compound	space group	method	volume [Å³/atom]
SrIr2Ga2B	P4/mmm	r²SCAN	16.9